DFT results

Compound	Space group	Functional	Result
SrAgP2O7	P21/c, No. 14	r²SCAN	calculated least direct gap 0.99 eV
AgGe3Te4	Pm, No. 6	r2SCAN+rVV10	colour CIELAB (L*) 83; colour CIELAB (a*) 2; colour CIELAB (b*) -3; colour CIELAB (C*) 3